First-principles data

Task: estimate the rev-vdW-DF2 result for BCl3 adsorbed on Rh(100).
Answer: shortest bond from adsorbate Cl to surface Rh 2.46 Å, shortest bond from adsorbate B to surface Rh 2.21 Å and longest Cl-B bond length within the adsorbate 1.92 Å